crystal, symmetry, system, functional, remark, result
clean (0001)-oriented ruthenium surface, -, "one impact of a neutral 25 eV Ar atom, normal incidence, aimed 0.1 Å from the topmost Ru atom, impact parameters 0.10 Å to top-layer Ru and 1.48 Å to Ru lying 2.0 Å below the top, slab temperature 0 K", r2SCAN molecular dynamics, "one trajectory, not a mean", "kinetic energy of the atoms that stay (at the run's end, after 145 fs) 4.90 eV; gain in potential energy (at the run's end, after 145 fs) 12.42 eV; energy carried off by the damping that stands for the surrounding solid (at the run's end, after 145 fs) 0.82 eV"
"vacancy-compensated La-doped Pca2₁ Hf₀.₅Zr₀.₅O₂, La on 12.5% of cation sites and vacancies on 3.12% of O sites", -, "(111)-oriented film, ε = +2% (biaxial), one Hf₁₄Zr₁₄La₄O₆₂ special quasirandom structure, monodomain, x1 along the long cell axis, x3 along P referenced to fluorite", DFT-LDA, not checked against measurements; the polar phase is strongly distorted, elastic constant C44 68 GPa; elastic constant C55 57 GPa; elastic constant C66 70 GPa
β-Si₃N₄ (0001) surface without adsorbates, -, "surface Si atom (bonded to 3 N, and to Cl of the adsorbate; 0.3 Å below the adsorbate-free surface's top heavy atom; one of 3 alike) beside intact adsorbed HfCl4, adsorbed at a surface density of 0.67 × 10¹⁴ per cm²", r2SCAN on r2SCAN+rVV10 geometries, "the surface is metastable, as it has a lower form; partly dissociated, with a bond stretched by over 18%", "Bader charge of Si (ground state) 3.02 e; Bader charge of Si (with the core hole, counting its charge) 2.83 e"
amorphous In-Ga-Zn-O (In:Ga:Zn = 2:1:1), -, "Ga atom (bonded to 5 O; 2.85 Å from the defect) at an O vacancy (charge +2; the missing O was bonded to 2 In and 2 Zn; nearest metals Zn at 2.2 Å, Zn at 2.4 Å, In at 2.5 Å, In at 2.7 Å and Ga at 2.9 Å)", r2SCAN meta-GGA, "not checked against measurements; a learned potential made the glass; includes a lasting rearrangement of the glass; without the cell's charged background, about 0.2 eV higher per unit of positive charge; with the core hole its sign may differ", initial-state Ga 1s binding-energy shift (relative to its element's mean in the defect-free film) -0.18 eV; initial-state Ga 1s binding-energy shift (relative to the same atom without the defect) 0.09 eV
the gas-phase dissociative electron attachment e⁻ + AsH2(NCO) → AsH2 + NCO⁻, -, -, CCSD(T)//ωB97X-D3(BJ), not checked against measurements, thermochemical threshold energy at 0 K -0.41 eV
"(112̄0)-cut slab of B4 (wurtzite, P63mc) ZnO with 6 cationic layers and vacuum on both sides", -, pristine surface, r2SCAN on r2SCAN+rVV10 geometries, not checked against measurements, surface energy (mean of both faces) 1.17 J/m²; energy relative to the bulk wurtzite (P63mc) phase 353.1 meV per cation; magnitude of the difference between its faces' vacuum levels 0.01 eV
1T-HfS2, P-3m1, Ge on S's site, r2SCAN+rVV10 with HSE06 band edges, a charge may not be stable; a further charge may be stable, lowest stable charge -2 e
dissociation of adsorbed SiCl₂OH into adsorbed SiCl₂ and OH on Si-terminated hexagonal MoSi₂(101̄1), -, -, harmonic transition-state theory on RPBE//rev-vdW-DF2, -, "log10 of the forward rate constant in s⁻¹ (200 °C) 11.5; log10 of the forward rate constant in s⁻¹ (300 °C) 11.7; log10 of the forward rate constant in s⁻¹ (400 °C) 11.9; log10 of the backward rate constant in s⁻¹ (300 °C, per site at unit coverages) 10.8"